Simulation summary

| compound | case | functional | remark | reaction energy of ligand uptake [eV] |
|---|---|---|---|---|
| β-PbF2(111) | reaction Pb* + F* + SiCl4(g) → PbCl* + SiFCl3(g) at a top Pb atom (originally bonded to 7 F), 1.35 nm² cell | HSE06-D3(BJ)//r2SCAN+rVV10 | not checked against measurements; may include a rearrangement of the surface | -0.69 |
| α-AlF3(01-12) at its fivefold site | reaction Al(OiPr)* + F* + iPrOH(g) → Al(OiPr)2* + HF(g) at a top Al atom (originally bonded to 5 F), 1.92 nm² cell | HSE06-D3(BJ)//r2SCAN+rVV10 | not checked against measurements; a state may be metastable | 1.00 |
| (011̄2) surface of InF₃ | reaction In* + N2H4(g) → In(N2H4)* at a top In atom (originally bonded to 6 F), surface area of 1.17 nm² per cell | r2SCAN+rVV10 | not checked against measurements | -1.53 |
| anatase TiO₂(101) fluorinated to 10.3 F per nm² | reaction Ti(HCOO)3* + F* + HCOOH(g) → Ti(HCOO)4* + HF(g) at a top Ti atom (originally bonded to 4 O and 2 F), surface area of 1.16 nm² per cell | HSE06-D3(BJ)//r2SCAN+rVV10 | not checked against measurements | 0.27 |
| bare CuO(111) | reaction Cu* + Hacnac(g) → Cu(acnac)* + H* (on O) (acnac = 4-iminopent-2-en-2-olate) at a top Cu atom (originally bonded to 3 O), 1.39 nm² cell | r2SCAN+rVV10 | not checked against measurements; r2SCAN+rVV10 distorts this crystal's cell | -2.09 |
| (101) surface of ZnF₂ | reaction Zn* + F* + CH4(g) → Zn(CH3)* + HF(g) at a top Zn atom (originally bonded to 5 F), surface area of 1.32 nm² per cell | ωB97M-V//r2SCAN+rVV10 | not checked against measurements | 2.03 |
| ScF₃(100) surface at its five-coordinated site | reaction Sc(dmae)2* + F* + Hdmae(g) → Sc(dmae)3* + HF(g) (dmae = 2-dimethylaminoethoxide) at a top Sc atom (originally bonded to 5 F), surface area of 1.62 nm² per cell | RPBE//r2SCAN+rVV10 | not checked against measurements; a state may be metastable; crowded by its periodic images; includes a rearrangement of the surface | 1.20 |
| GaF3(01-12) at its sixfold site | reaction Ga* + F* + HBr(g) → GaBr* + HF(g) at a top Ga atom (originally bonded to 6 F), 2.01 nm² cell | rev-vdW-DF2//r2SCAN+rVV10 | not checked against measurements | -0.36 |
| (101̄0) surface of LaCl₃ | reaction LaI2* + Cl* + HI(g) → LaI3* + HCl(g) at a top La atom (originally bonded to 8 Cl), surface area of 1.96 nm² per cell | ωB97M-V//r2SCAN+rVV10 | not checked against measurements; a state may be metastable | 0.14 |
| bare hexagonal La2O3(0001) | reaction La* + Hacnac(g) → La(acnac)* + H* (on O) (acnac = 4-iminopent-2-en-2-olate) at a top La atom (originally bonded to 6 O), 1.20 nm² cell | r2SCAN+rVV10 | not checked against measurements | -1.53 |
| fluorine-passivated α-Al₂O₃(0001) with 10.2 fluorine atoms per nm² | reaction Al* + en(g) → Al(en)* (en = ethylenediamine) at a top Al atom (originally bonded to 3 F and 3 O), 1.37 nm² supercell with the surface rebuilt | rev-vdW-DF2//r2SCAN+rVV10 | not checked against measurements; a state may be metastable; the surface has many rebuilt forms, and lower ones may exist | -3.11 |
| (111) surface of CaF₂ | reaction Ca(CO)* + CO(g) → Ca(CO)2* at a top Ca atom (originally bonded to 7 F), surface area of 1.52 nm² per cell | HSE06-D3(BJ)//r2SCAN+rVV10 | not checked against measurements; a state may be metastable | 2.78 |
| fluorinated bixbyite In2O3(111), with 3.4 F per nm² | reaction In(OCH3)* + F* + CH3OH(g) → In(OCH3)2* + HF(g) at a top In atom (originally bonded to 3 O and 3 F), 1.78 nm² cell | rev-vdW-DF2//r2SCAN+rVV10 | not checked against measurements | 0.08 |
| fluorinated bixbyite Y2O3(111), with 3.1 F per nm² | reaction Y(NMe2)* + F* + Ga(NMe2)3(g) → Y(NMe2)2* + GaF(NMe2)2(g) at a top Y atom (originally bonded to 3 O and 3 F), 1.94 nm² cell | r2SCAN+rVV10 | not checked against measurements; a state may be metastable | 1.38 |
| bare NiO(100) | reaction NiCl2(py)* + pyridine(g) → NiCl2(py)2* (py = pyridine) at a top Ni atom (originally bonded to 5 O), 1.38 nm² cell | rev-vdW-DF2//r2SCAN+rVV10 | not checked against measurements | -0.68 |
| (1̄11) surface of HfF₄ | reaction Hf(C2H5)* + F* + C2H6(g) → Hf(C2H5)2* + HF(g) at a top Hf atom (originally bonded to 6 F), surface area of 1.78 nm² per cell | HSE06-D3(BJ)//r2SCAN+rVV10 | not checked against measurements | 2.32 |
| (111) surface of CdF₂ | reaction CdI* + F* + HI(g) → CdI2* + HF(g) at a top Cd atom (originally bonded to 7 F), surface area of 1.50 nm² per cell | ωB97M-V//r2SCAN+rVV10 | not checked against measurements; a state may be metastable | -1.05 |
| amorphous ZrF₄ model | reaction Zr* + F* + H2(g) → ZrH* + HF(g) at a top Zr atom (originally bonded to 6 F), surface area of 1.39 nm² per cell | RPBE//r2SCAN+rVV10 | not checked against measurements; one site of one small amorphous model | 1.67 |
| SnF4(001) | reaction SnH2* + F* + SiH4(g) → SnH3* + SiH3F(g) at a top Sn atom (originally bonded to 6 F), 1.65 nm² cell | HSE06-D3(BJ)//r2SCAN+rVV10 | not checked against measurements; a state may be metastable | 0.00 |
| (101̄4) surface of CoCl₂ with one extra CoCl₂ unit | reaction Co(C2H5)* + Cl* + C2H6(g) → Co(C2H5)2* + HCl(g) at the added Co atom (originally bonded to 4 Cl), surface area of 1.49 nm² per cell | HSE06-D3(BJ)//r2SCAN+rVV10 | not checked against measurements; another spin state is close in energy | 1.71 |
| amorphous HfF₄ model | reaction Hf(C2H5)3* + F* + Zn(C2H5)2(g) → Hf(C2H5)4* + ZnF(C2H5)(g) at a top Hf atom (originally bonded to 6 F), surface area of 1.39 nm² per cell | r2SCAN+rVV10 | not checked against measurements; one site of one small amorphous model | 2.62 |
| fluorinated (1̄11) surface of monoclinic HfO₂ with 18.3 F atoms per nm² | reaction Hf(OH)* + F* + H2O(g) → Hf(OH)2* + HF(g) at a top Hf atom (originally bonded to 6 F; already out on the surface, 6.3 Å from its lattice site), 1.31 nm² supercell with the surface rebuilt | r2SCAN+rVV10 | not checked against measurements; the surface has many rebuilt forms, and lower ones may exist; the surface is metastable, as it has a lower form | 0.18 |
| (110) surface of NiF₂ | reaction Ni(C2H5)* + F* + Zn(C2H5)2(g) → Ni(C2H5)2* + ZnF(C2H5)(g) at a top Ni atom (originally bonded to 5 F), surface area of 1.20 nm² per cell | r2SCAN+rVV10 | not checked against measurements; electrons also move or pair | 1.15 |
| fluorinated rutile SnO2(110), with 9.3 F per nm² | reaction SnH3* + F* + H2(g) → SnH4* + HF(g) at a top Sn atom (originally bonded to 5 O and 1 F), 1.29 nm² cell | r2SCAN+rVV10 | not checked against measurements; a state may be metastable; sensitive to the slab's thickness; the last uptake includes an O atom's return to its site | 1.14 |